Calculated properties

[r2SCAN+rVV10] CsYSiS4 (space group P2_1, No. 4): mean Bader charge on cesium atoms = 0.84 e, mean Bader charge on yttrium atoms = 2.06 e, mean Bader charge on silicon atoms = 2.71 e, mean Bader charge on sulfur atoms = -1.40 e
[r2SCAN] Y4Ni2Ru (space group C2/m, No. 12): CIELAB lightness L* = 77, a* value = -1, b* (CIELAB color) = -1, C* (CIELAB color) = 1
[r2SCAN] La2MgZr (space group P4/mmm): N_5d(E_F) of La in states/(eV·La atom) = 1.01, N_4f(E_F) of La in states/(eV·La atom) = 0.13, N_4d(E_F) of Zr in states/(eV·Zr atom) = 1.19
[r2SCAN] K3Cr2VSe6 (space group C2/m, No. 12): average volume per atom = 23.7 Å3/atom
[r2SCAN+rVV10] C18H20N4O4 (space group P1, No. 1): mean Bader charge on carbon atoms = 0.26 e, mean Bader charge on hydrogen atoms = 0.13 e, mean Bader charge on oxygen atoms = -0.89 e, mean Bader charge on nitrogen atoms = -0.90 e
[r2SCAN] FrPN2 (space group C2/c, No. 15): hole effective mass along c = 0.81 mₑ, effective mass of holes normal to the (100) plane = 7.8 mₑ
[r2SCAN+rVV10] C9H10O4 (space group P-1, No. 2): elastic tensor component C45 = -2.3 GPa, elastic tensor component C46 = 2.9 GPa, elastic tensor component C56 = 1.0 GPa
[r2SCAN+U+rVV10] K3WBr2Cl6 (space group C2/m, No. 12): mean Bader charge on potassium atoms = 0.86 e, mean Bader charge on tungsten atoms = 2.38 e, mean Bader charge on bromine atoms = -0.82 e, mean Bader charge on chlorine atoms = -0.56 e